Task: estimate the DFT-HSE06 result for a neutral Nb vacancy (site 5 of 6) in Nb6WC2N5 in P1 (28-atom cell).
Answer: DOS within ~0.4 eV of EF 0.220 states/eV per atom

Q: What does DFT-r2SCAN give for the (0001) surface of Li3As (trilithium arsenide) in P63/mmc (15.6 Å film)?
A: The calculated electronic band gap is 1.35 eV.

Task: estimate the PET-OMat-S (machine-learned potential) result for AuBiSr (11-20) in P-6m2 (11.9 Å film).
Answer: surface energy γ 0.49 J/m2

Q: What does DFT-PBEsol give for Ba2O2S2Si (010) in P21/m (9.1 Å film)?
A: The surface energy γ is 0.50 J/m2.

Q: What does HISS give for Ag substituting for Pt (next to 12 Pt) in MoPt4 in I4/mmm (12.5% Ag)?
A: The DOS within ~0.4 eV of EF is 0.591 states/eV per atom.

Q: What does DFT-HSE06 give for Cl3CoK (10-10) in P63/mmc (11.8 Å film) (remark: doubtful: the reference from which the result counts may be unsound)?
A: The surface energy γ is 0.03 J/m2.

Q: What does PBEsol+DMFT give for a neutral Ti vacancy in TiTa2Fe3 in P4/mmm (24-atom cell)?
A: The max. long-lived d moment (PM state) is 0.737 Bohr magnetons and the largest equal-time local magnetic moment of any d shell is 1.822 Bohr magnetons.

Q: What does DFT-HSE06 give for the (0001) surface of Ni3In in P63/mmc (8.3 Å film) (remark: doubtful)?
A: The magnetic moment per atom is 0.57 μB per atom.

Q: What does DFT-PBEsol give for Bi substituting for Se (4-fold site) in CuBSe2 in C2/m (1 in 16)?
A: The DOS within ~0.4 eV of EF is 0.302 states/eV per atom.

Task: estimate the DFT-r2SCAN result for a neutral Al vacancy (V_{Al}) (site 2 of 3) in Al3As5Ga3Sb in Pm (24-atom cell, from the pure elements) (remark: doubtful).
Answer: energy of formation 2.82 eV

Q: What does PET-MAD-S 1.6 (machine-learned potential) give for B1 barium monotelluride?
A: The polycrystalline longitudinal sound velocity is 3.284 km s⁻¹, the isotropic aggregate VS is 1.908 km s⁻¹ and the Debye temperature derived from elastic moduli is 178.9 K.

Q: What does HLE17 give for the (010) surface of SrSiO3 (strontium metasilicate) in Pna21 (5.6 Å film)?
A: The E_vac − E_CBM is 1.80 eV.

Task: estimate the r2SCAN+D3(BJ) result for ordered PtS0.5Se0.75Te0.75 in Pm.
Answer: unit cell dimension a 5.166 Å, unit cell dimension b 3.817 Å, c-axis length 13.17 Å and β (conventional cell) 90.56 °

Task: estimate the DFT-PBEsol result for a neutral Sc vacancy (V_{Sc}) in Mg7Sc in Fm-3m (64-atom cell, Sc-rich) (remark: doubtful).
Answer: energy of formation 1.01 eV

Q: What does vdW-DF2 give for a neutral S antisite on the Pt site (S_{Pt}) (next to 3 S, 1 Se and 2 Te) in ordered PtSSe0.5Te0.5 in Cm (36-atom cell)?
A: The DOS within ~0.4 eV of EF is 0.228 states/eV per atom.

Q: What does SCAN+rVV10 give for P on the Se site (P_{Se}) (site 2 of 4) in Hf2S2Se4Sn in P3m1 (1 in 16) (remark: doubtful: the moment doesn't fit the electron count, so bands are partly filled on this k-mesh)?
A: The total magnetic moment per cell is 0.563 Bohr magnetons and the largest single-site spin moment (m_max) is 0.084 Bohr magnetons.

Q: What does DFT-PBEsol give for a neutral N self-interstitial (N_{i}) in Ca3Li4N6Si2 in C2/m (30-atom cell)?
A: The total magnetic moment per cell is 1 Bohr magnetons and the largest single-site spin moment (m_max) is 0.212 Bohr magnetons.

Task: estimate the DFT-HSE06 result for the (100) surface of Pb2FeTaO6 in I4/m (8.4 Å film) (remark: not the ground state).
Answer: largest single-site spin moment (m_max) 4.171 Bohr magnetons

Task: estimate the PET-MAD-S 1.6 (machine-learned potential) result for AuPt2Sr6 in P-31m.
Answer: C44 13.96 GPa, VRH Poisson's ratio 0.301, polycrystalline longitudinal sound velocity 2.896 km s⁻¹, isotropic aggregate VS 1.545 km s⁻¹ and Debye temperature derived from elastic moduli 151.3 K

Task: estimate the DFT-r2SCAN result for Al2Cu2Ni (010) in Cm (3.5 Å film) (remark: doubtful).
Answer: DOS within ~0.2 eV of EF 0.334 states/eV per atom

Task: estimate the vdW-DF3-opt2 result for NbPd4 (100) in I4/m (15.6 Å film).
Answer: electron work function 4.77 eV

Q: What does DFT-PBEsol give for the (100) surface of Sr3As2 (tristrontium diarsenide) in Immm (9.1 Å film)?
A: The surface energy γ is 0.73 J/m2.

Task: estimate the DFT-HSE06 result for Si on the N site (Si_{N}) (next to 4 Al) in Al3Ga2N4P in I-4m2 (1 in 20).
Answer: calculated widest DOS gap near the Fermi level EF 0.295 eV and calculated energy separation between the highest filled and lowest empty states 0.000 eV

Q: What does DFT-r2SCAN give for MnRh3Sc2 (100) in Cmmm (8.7 Å film)?
A: The mean nearest-neighbor separation is 2.663 Å, the film thickness (nucleus to nucleus) is 6.738 Å and the minimum nearest-neighbour distance is 2.619 Å.